With HSE06, we obtain for calcium hydroxide chloride in P63mc a theoretical least direct gap of 6.90 eV.
Calculations on thallium bismuth ditelluride in R-3m with HSE06 yield a theoretical least direct gap of 0.67 eV.
Calculations on Cu2HgSnTe4 in I-42m with HSE06 yield a theoretical least direct gap of 0.39 eV and a theoretical band gap with spin-orbit coupling of 0.14 eV.
With rev-vdW-DF2, we obtain for silicon dibromide dichloride in P21/c a theoretical least direct gap of 4.27 eV.